{"formula": "reaction CO* → C* + O* on Ru/Si-terminated CsCl-type RuSi(110) precovered with 14.4 Si per nm²", "case": "surface cell area 0.97 nm²", "xc": "RPBE//rev-vdW-DF2", "remark": "not checked against measurements; an adsorbed state may be short-lived; the surface itself rearranges", "reaction energy (each species adsorbed separately) [eV]": -1.71}